Compound & Symmetry & System & Method & Remark & Result \\
\hline
wurtzite Al$_{0.67}$Sc$_{0.33}$N containing 33.3 at.% gallium relative to total cations & - & fully relaxed, single Sc$_{16}$Al$_{16}$Ga$_{16}$N$_{48}$ SQS & r²SCAN+rVV10 & - & basal-plane static dielectric constant at fixed strain 10.03; low-frequency dielectric constant for E ∥ c, clamped cell 12.94 \\
wurtzite AlN & P6$_3$mc & Zn substituting for Al next to a N vacancy, charge 0, atom: Al with 3 N at 1.87 to 1.88 Å, 1.9 Å from the defect & HSE06 ΔSCF on r²SCAN geometries & such values missed their lab check, which had only other elements & Al 2p BE shift vs. pristine crystal 0.32 eV \\
reaction NH3* + I* → NH2* + HI* on TiN(100) & - & - & non-spin-polarized r²SCAN+rVV10//rev-vdW-DF2 in VASP & the same calculation in rev-vdW-DF2 missed its lab check; these minima needn't be the lowest & forward barrier height from the neighboring reactant-side minimum to the saddle point 2.506 eV; reverse activation energy relative to the adjacent product-side local minimum 0.006 eV \\
gaseous ReMe3 & - & name: trimethylrhenium & r²SCAN-D4//ωB97X-D3(BJ) & the singlet is spin-contaminated, so the true gap is probably about twice this & relative electronic energy of the singlet (triplet = 0) 0.38 eV \\
SiO$_2$/Si$_{0.75}$Ge$_{0.25}$(001) interface with the Si$_{0.75}$Ge$_{0.25}$ strained to Si & - & Si dangling bond (backed by two Si and one Ge, a centre of the Pb family) near the interface, 0.9 Å into the Si0.75Ge0.25 from interface 1, total charge 0, reaction: Si-H → bare Si + H on a nearby anion & r²SCAN & one path at one site in one model; the same calculation in HSE06 missed its lab check & forward reaction barrier 2.01 eV; reverse energy barrier 0.03 eV; energy of reaction (final minus initial state) 1.98 eV \\
bare NiAl(110) surface & - & C atom (bonded to H, 2 C and Mg; one of 5 alike) of intact adsorbed MgCp2, coverage = 1.08/nm2 & RPBE ΔSCF on r²SCAN+rVV10 geometries & not checked against measurements; partly dissociated, with a bond stretched by over 18% & core-level C 1s binding-energy shift (relative to C bonded to H, 2 C and Mg in gaseous MgCp2, after adding the adsorbate-free surface's work function) -1.07 eV \\
Si$_{0.5}$Ge$_{0.5}$(100) 2×1 with a single F bonded to each dimer atom & - & etch step F2(g) → F (on a further Ge and a further Si) + F (on the site's own Si), with the surface's Ge-Si parted (the first reaction of F2 near the Si-Ge dimer bond of (*Ge)2(*GeF)SiF), reactant-state bonds at one Ge centre: r(Ge–F) = 1.74 Å, r(Ge–Si) = 2.40/2.41/2.46 Å, cell area = 1.22 nm² & transition-state theory on RPBE//r²SCAN+rVV10 & r2SCAN+rVV10 missed its lab check on barriers; another bond may react more easily; one random arrangement of the alloy; the saddle may be that of another motion & log10 of the reaction rate per free site (s⁻¹) from the gas at 1 Torr and 25 °C 0.2; log10 of the reaction rate per free site (s⁻¹) from the gas at 1 Torr and 250 °C 1.7; log10 of the reaction rate per free site (s⁻¹) from the gas at 1 Torr and 600 °C 2.6 \\
loss of bromine from Al(CH$_3$CH(CH$_2$)CH$_3$)2Br* to form Al(CH$_3$CH(CH$_2$)CH$_3$)2* and Br* on aluminum-terminated Al$_3$Ti(110) & - & - & RPBE//rev-vdW-DF2 & this method puts whole depositions too far uphill & reaction energy relative to isolated adsorbed species, without coadsorbate interactions -0.26 eV \\
bare monoclinic WO3(001) & - & ordered monolayer of the thiol C12H23F3S (R-SH → RS* + H*, R = 12,12,12-trifluorododecyl, H* on a surface anion), 3.69 molecules per nm², 2 per cell & rev-vdW-DF2 & not checked against measurements; protons moved, so the layer isn't quite the equation's product & monolayer formation energy per molecule from the uncoated substrate and the vapor (negative values favorable) -1.87 eV; energy change per unit area on reaction of the gas with the uncoated surface (negative if energy is released) -6.9 eV/nm² \\
3R-MoS2 & R3m & interstitial Mg & DD-RSH-CAM & a lower state may be missing; a further charge may be stable; this method missed its lab check & max. stable charge state q 2 e; lowest stable charge state q 0.00 e \\
Ru in place of one Sc atom 2.6 Å below the Sc-terminated ScSi(010) surface & - & axes c < a < b & r²SCAN+rVV10 on rescaled rev-vdW-DF2 geometries & the same calculation in rev-vdW-DF2 missed its lab check on pure metals; reference state: run without spin, though it may be magnetic & E$_{segr}$ from a like site at 4.8 Å depth to this site (negative if exothermic) 0.21 eV \\
gas-phase reaction Te(OiPr)2 → TeH(OiPr) + Me2CO & - & - & r²SCAN-D4//PBE0-D3(BJ) & not checked against measurements & heat of reaction at 298 K (ΔH, negative if exothermic) 37.6 kJ/mol \\
Cu(111) under a methylated silica monolayer that faces it with 4 Si–H groups per Si8O12 cell & - & representing a low-k dielectric & r²SCAN & not checked against measurements; an idealized interface & adhesion energy 0.071 J m-2 \\
fourth transition state in the aqueous cleavage of the Zr-O bond of ZrF3-OZr(OH)3 (a cluster model of ZrO2) by HF2⁻ & - & 3 further explicit waters, etchant at 1 mol/L, a path on which the metal first binds the new group; at this point: Zr-O breaks & B3LYP-D4/C-PCM & - & Zr-O bond distance (bond to the leaving group) 2.962 Å; magnitude of the imaginary vibrational frequency 86 cm⁻¹ \\
Er-doped m-Hf$_{0.5}$Zr$_{0.5}$O$_2$ (P21/c), 18.8 cat% Er, with 4.69% compensating O vacancies & - & fully relaxed, single Hf$_{13}$Zr$_{13}$Er$_6$O$_{61}$ SQS & r²SCAN+rVV10 & - & β 98.6 °; volume per cation 35.53 Å3 \\
CpRh(CO)2/purge/O$_2$/purge/H$_2$/purge sequence for thermal ALD of Rh on Rh(111) & - & doses: 10 Pa for 2 s then 100 Pa for 10 s then 100 Pa for 10 s, with 5 s purges & a mean-field microkinetic model on r²SCAN+rVV10//rev-vdW-DF2 (worse than guessing on published processes) & this model missed its lab check; the model has no sink for the precursor's carbon, so any that stays limits growth; the slab's lower magnetic state isn't used; the window has gaps & ALD window lower temperature limit, 50–400 °C scan 50 °C \\
the gas-phase dissociative electron attachment e⁻ + i-C3F7CN → CF3CF(CF2)CN⁻ (much stretched) + F & - & parent molecule: heptafluoroisobutyronitrile & B2GP-PLYP-D3(BJ)//ωB97X-D3(BJ) & not checked against measurements & 0 K thermochemical threshold energy 2.33 eV \\
amorphous ternary oxide containing gallium and zinc in a mole ratio of 1 to 5 & - & Zn atom (bonded to 4 O; 3.84 Å from the defect) at interstitial H (charge -1; as H on metal; nearest metals Zn at 1.6 Å, Zn at 1.7 Å, Zn at 2.2 Å, Zn at 2.8 Å and Zn at 3.2 Å) & r²SCAN & such values missed their lab check; a learned potential made the glass; usually not the lowest form at this charge; includes a lasting rearrangement of the glass & C_Q (e²qQ/h) of ⁶⁷Zn 30.1 MHz; electric-field-gradient (EFG) asymmetry η 0.60 \\
amorphous SiO2 with 4.1 OH per nm² & - & band of the symmetric C-H stretch of CH3 bonded to Si (2 modes per cell) at the reacting site before the step O-H* + O-SiMe2(NMe2)* → (O)2SiMe2* + HNMe2 (earlier: SiMe2(NMe2)2 binds at O-H and loses NMe2 as HNMe2), 1.5 nm² cell & rev-vdW-DF2 & such values missed their lab check in r2SCAN+rVV10; one small patch, and a learned potential made the glass & intensity-weighted harmonic frequency ΣI_iω_i/ΣI_i 2940 cm⁻¹ \\
wurtzite AlN co-doped with Ca (16.7% of cation sites) and Si (16.7% of cation sites) & - & unstressed single-domain crystal, disorder represented by a single Al$_{32}$Ca$_8$Si$_8$N$_{48}$ quasirandom cell & r²SCAN & not checked against measurements & piezoelectric modulus e$_{31}$ -0.58 C/m2; piezoelectric modulus e$_{15}$ -0.34 C/m2; effective piezoelectric stress coefficient e$_{31}$,f of a clamped film -0.87 C/m2 \\
NiSi$_2$ & Fm$\bar{3}$m & unsupported (100) film with a thickness of 0.72 nm, made, 5 atomic planes, top and bottom surfaces terminated by silicon & PBEsol on rescaled r²SCAN geometries & not checked against measurements & formation energy per atom relative to the bulk compound at 0 K (chemical potential of excess atoms taken from silicon in the diamond structure) 0.347 eV per atom; surface energy per nominal area at 0 K (excess atoms referenced to diamond-cubic Si) 1.53 J m-2 \\
the gas-phase dissociative electron attachment e⁻ + Ga(GeH3)Cl2 → GaCl2⁻ + GeH3 & - & - & PBE0-D3(BJ)//ωB97X-D3(BJ) & not checked against measurements & 0 K thermochemical threshold energy -0.19 eV \\
wurtzite AlN with In on 33.3% of the cation sites & - & (0001) film at 0% biaxial strain, one quasi-random Al32In16N48 cell, single domain & r²SCAN+rVV10 & not checked against measurements & piezoelectric modulus e$_{33}$ 1.31 C/m2; piezoelectric modulus e$_{31}$ -0.60 C/m2; piezoelectric modulus e$_{15}$ -0.39 C/m2; effective piezoelectric stress coefficient e$_{31}$,f of a clamped film -1.01 C/m2 \\
Si(110) covered with hydrogen except at the reacting site & - & band of the wag of SiH2 bonded to Cl and Si (one mode per cell) at the reacting site before the step SiH2Cl* → SiH* + HCl(g) (at two bonded surface atoms (Si-SiH2Cl and Si-H)), 1.3 nm² surface cell & r²SCAN+rVV10 & - & band position (harmonic approximation) 804 cm⁻¹; ν̃_harm with H replaced by ²H 603 cm⁻¹ \\